Calculated properties

## hexagonal Ca$_{5}$P$_{3}$ (P6$_{3}$/mcm, hexagonal)
r²SCAN+rVV10 results
calculated E$_{gap}$: 0.00 eV